Simulation summary

Crystal & System & Theory & Average length of the bonds undergoing the stretching vibration [angstrom] \\
\hline
SiO$_{2}$(101) (α-cristobalite, 4.9 single silanols/nm²) & band of the Mo-N stretch of N bonded to two C and Mo (3 modes per cell) at the reacting site before the step O-Mo(NMe2)3* → O-MoH(NMe2)2* + MeN=CH2 (earlier: Mo(NMe2)4 binds at O-H and loses NMe2 as HNMe2), 1.6 nm² cell & rev-vdW-DF2 & 1.944 \\